- Co1 Fe1 Pd1 (space group I4mm): GGA-PBE volume 13.0 Å³/atom
- In4Te2SeS, sheet: revPBE+D3(BJ) (remark: doubtful) VBM depth below vacuum 5.31 eV